{"formula": "Ti4GaC3 MAX phase", "case": "N_C (site 2 of 2), 5.56% N-doped", "xc": "vdW-DF2", "density of electronic states g(E) within roughly 0.4 eV on either side of the Fermi level [states/eV per atom]": 0.292}
{"formula": "Sc3Ti2TaN6", "sg": "C2/m", "xc": "r2SCAN", "density of electronic states g(E) within roughly 0.4 eV on either side of the Fermi level [states/eV per atom]": 0.327}